Simulation summary

transition-state theory on ωB97M-V//r2SCAN+rVV10 gives the reaction Mo(CO)6 → Mo(CO)5* + CO at a full inhibitor layer of butylphosphonic acid (bound by BuPO3H2 + OH* → PC4H10O3* + H2O; 3.4 per nm²), less one molecule per cell, on OH-terminated amorphous SiO2 (4.1 OH nm⁻²) (10 Pa gas pressure, 1.45 nm² cell) (remark: not checked against measurements; from a constrained structure, not a true saddle; one patch of a glass that a learned potential made; the slab has a lower form; with estimated vibrations) a log10 of the net rate per site in s⁻¹ at 150 °C, ignoring competing reactions of -14.4, a log10 of the net rate per site in s⁻¹ at 250 °C, ignoring competing reactions of -11.8 and a log10 of the net rate per site in s⁻¹ at 350 °C, ignoring competing reactions of -9.9.

ωB97X-D3(BJ) gives the vapor-phase conversion of Pt(acac)2 and AlH3 into PtH(acac) and AlH2(acac) via exchange of ligands (acac: acetylacetonate) a reacting Pt-O bond length in reactant 1 of 1.99 Å, a Pt–O Mayer bond order in the first reactant (reacting bond) of 1.21, a q_Hirshfeld(Pt) in the first reactant of 0.34 e, a r(Al-H) for the reacting bond of reactant 2 of 1.59 Å, a Mayer bond order in reactant 2 of the Al–H bond involved in the reaction of 0.95 and a Hirshfeld charge at the Al center of the second reactant of 0.49 e.